We ran scalar-relativistic r2SCAN on an isolated system of one neutral chromium atom and one neutral tellurium atom (lowest state found, a positive value means Te is the positive end of the dipole) and found that its dipole moment μ at an interatomic distance of 1.3 Å is 0.01 D, its dipole moment μ at an interatomic distance of 1.4 Å is -0.66 D, its dipole moment μ at an interatomic distance of 1.5 Å is -1.12 D, its dipole moment μ at an interatomic distance of 1.6 Å is -2.20 D, its dipole moment μ at an interatomic distance of 1.8 Å is -3.00 D and its dipole moment μ at an interatomic distance of 2 Å is -3.66 D.

When an isolated pair of neutral K and Br atoms (lowest electronic state found, positive if the Br end is positive) is calculated with scalar-relativistic r2SCAN, the dipole moment μ at an interatomic distance of 0.2 Å is 0.58 D, the dipole moment μ at an interatomic distance of 0.25 Å is -1.59 D, the dipole moment μ at an interatomic distance of 0.3 Å is -2.60 D, the dipole moment μ at an interatomic distance of 0.35 Å is -2.96 D, the dipole moment μ at an interatomic distance of 0.4 Å is -3.44 D and the dipole moment μ at an interatomic distance of 0.45 Å is -0.99 D.

We ran ωB97X-D3(BJ) on gaseous WO2(SiCl3)Cl and found that its μ is 1.64 D.

We ran PBE0-D3(BJ) on gaseous TeMePh and found that its μ is 1.10 D, its HOMO level is -5.66 eV, its theoretical E_LUMO − E_HOMO is 4.99 eV, its E_ZPE is 334.3 kJ mol⁻¹, its absolute entropy at 298 K (standard state) is 387 J/(mol K) and its harmonic vibrational frequency of the most intense IR band is 748 cm^-1.